Formula  Symmetry  Case  Method  Remark  Result
Sn–N bond cleavage in Sn(OH)₃-NHSn(OH)₃ (a cluster model of an oxidized tin nitride surface) by HCl in aqueous solution  -  3 more waters included explicitly, 1 mol dm⁻³ etchant with its components already associated, metal first takes up the new ligand  LC-ωPBE-D3(BJ)/SMD//B3LYP-D4  this method missed its lab check; the metal has fewer neighbors than in many solids, so may react far more easily than its film; the metal may hold too few waters; ωB97M-V's barriers on metals are below measured ones; forms with a further bridge, which can be much lower, were left out  overall free-energy barrier ΔG‡ (25 °C, largest climb from the reactants or any earlier minimum) 53.6 kJ/mol; log10 of the Eyring rate constant per bond (s⁻¹) at 25 °C and 1 M preassociated etchant 3.4
gas-phase reaction GeH3(OMe) → GeH2 + MeOH  -  -  transition-state theory on CCSD(T)//PBE0-D3(BJ)  not checked against measurements  log10 of the high-pressure-limit rate constant in s⁻¹ at 200 °C -12.5; log10 of the high-pressure-limit rate constant in s⁻¹ at 300 °C -7.9; log10 of the high-pressure-limit rate constant in s⁻¹ at 400 °C -4.7
amorphous InGaZnO₄ (a-InGaZnO₄)  -  O atom (neighbours Zn at 1.93 Å (which has 4 O), In at 2.07 Å (5 O), In at 2.11 Å (4 O); 3.02 Å from the defect) at an O vacancy (charge +1; the missing O was bonded to 2 In and 2 Zn; nearest metals In at 2.1 Å, Zn at 2.4 Å, In at 2.4 Å, Zn at 2.8 Å and Zn at 3.8 Å)  LAK on r²SCAN geometries  a learned potential made the glass; it may ionize in a larger cell; this form is never the stable one in HSE06  s-channel spin population in the atom's projector augmented-wave sphere 0.008 electrons; p-electron spin moment of the atom within its PAW sphere 0.046 electrons
hexagonal Ti  No. 194  interstitial C atom, lowest-energy site, C coordinated by 6 Ti, C from CH₄ with H₂ released  r²SCAN+rVV10 on rescaled r²SCAN geometries  the same calculation in r2SCAN missed its lab check on heats of solution  heat of solution without zero-point correction -0.71 eV; dissolution energy with r2SCAN zero-point correction -1.27 eV
V_O + 2 F near the a-HfO₂/a-In₂O₃ interface  -  1.3 Å into the a-In₂O₃ from interface 1  HSE06 hybrid DFT  one site in one model; not checked against measurements  energy released on binding 2 free F atoms at constant charge 0 9.90 eV
atomic Cl adsorbed on α-cristobalite SiO2(101) with 4.9 single silanols per nm²  -  coverage of 0.61 × 10¹⁴ cm⁻²  r²SCAN+rVV10  -  net charge of the adsorbed species by Bader partitioning -0.16 e; shift in the local vacuum level above the surface upon adsorption 0.10 eV; magnitude of the net Hirshfeld spin moment on the adsorbate 0.75 μ_B
BF₃* on rutile TiO₂(110) fluorinated with 5.2 on-top and 5.2 bridging F per nm²  -  0.87 intact molecules per nm²  r²SCAN+rVV10  the surface is metastable, as it has a lower form  E_def,surf 0.02 eV; adsorbate strain energy (distortion/interaction analysis) 0.02 eV; interaction term of the adsorption energy, with adsorbate and surface in their deformed geometries -0.38 eV; non-local van der Waals contribution to the adsorption energy -0.16 eV; ΔE_ZPE on adsorption 0.02 eV; harmonic wavenumber of the highest-frequency adsorbate mode 1459 cm^-1
tetragonal ZnCdPt₂  No. 123  -  HSE06 hybrid DFT  not checked against measurements  ρ₀λ product along a (constant mean free path approximation) 13.9 ×10⁻¹⁶ Ω m²; product of bulk resistivity and electron mean free path for current along c, with constant mean free path 9.41 ×10⁻¹⁶ Ω m²; product of bulk resistivity and electron mean free path, averaged over current directions, with constant mean free path 12.0 ×10⁻¹⁶ Ω m²
Mg/Si co-substituted wurtzite AlN with cation-site fractions of 4.17% Mg and 4.17% Si  -  relaxed lattice parameters and positions (zero stress), one Al₄₄Mg₂Si₂N₄₈ SQS, no configurational averaging  r²SCAN+rVV10  this method missed its lab check  εxx^∞ (x ⊥ c) 4.20; ε∞,∥ 4.39
monoclinic As2Se3  P21/c  Hf on As's site, on the 4e site with 3 Se neighbours at a mean 2.42 Å  r²SCAN+rVV10  the spin is unsure  number of unpaired electrons (q = +1) 0.0; number of unpaired electrons (q = 0) 1; number of unpaired electrons (q = -1) 0.0; number of unpaired electrons (q = -2) 1; number of unpaired electrons (q = -3) 0.0; Hf local moment for q = 0 (PAW sphere) 0.05 μ_B
bulk BaF2  Fm-3m  etch reaction BaF2(s) + 2 PEt3(g) → BaF2(PEt3)2(g)  RPBE//r²SCAN+rVV10  only r2SCAN+rVV10 has a lab check's verdict  energy change of the overall reaction per etched atom 2.30 eV
AlH2(N(CH3)3) adsorbed on Rh(111)  -  -  optB88-vdW//rev-vdW-DF2  the same calculation in rev-vdW-DF2 missed its lab check  E_form using solid Al and CH₄, NH₃ and H₂ gases as references -1.07 eV
otherwise chlorine-terminated Ge(001) 2x1 surface  -  reaction Si2H6(g) → Si2H5* + H* (dissociative adsorption) at the two atoms of one dimer (bare Ge and bare Ge), cell cross-section 2.56 nm² parallel to the surface  RPBE//r²SCAN+rVV10  r2SCAN+rVV10 missed its lab check on barriers  forward reaction barrier from the adsorbed state 0.60 eV; energy of the transition state above the separated reactants 0.70 eV; barrier for the reverse reaction 1.46 eV; effective energy barrier (largest climb from any state to any later state on the path) 0.70 eV
elementary step CHCHCHC* + * → CCHCHC* + H* on C54-TiSi₂(111) with Si termination  -  -  optB88-vdW//rev-vdW-DF2  the same calculation in rev-vdW-DF2 missed its lab check; the surface itself rearranges  activation barrier relative to the adsorbed reactant 1.22 eV
uncovered (100) face of Si₀.₅Ge₀.₅, reconstructed into asymmetric dimers with primitive (2×2) periodicity  -  O atom (bonded to H and C, and to Si of the surface) of intact adsorbed MeOH, coverage 0.82 × 10¹⁴ cm⁻²  PBEsol ΔSCF on r²SCAN+rVV10 geometries  one random arrangement of the alloy; less sure, as electrons probably drifted into a level that the hole pulls down  O 1s XPS binding energy referred to the vacuum level of the surface before adsorption and calibrated to a single measured peak 539.57 eV
free-standing β-Ga₂O₃ (010) slab (C2/m phase) with 3 cation layers  -  Miller indices referred to a 12.2 × 3.0 × 5.8 Å cell, clean surface  LDA on r²SCAN+rVV10 geometries  not checked against measurements; the film left that phase as it relaxed, and what it became depends on the search  surface excess energy per unit area relative to the parent crystal, averaged over both sides 1.248 J/m²; energy relative to the bulk β (C2/m) phase 897.5 meV per cation; absolute vacuum-level difference between the two surfaces 0.00 eV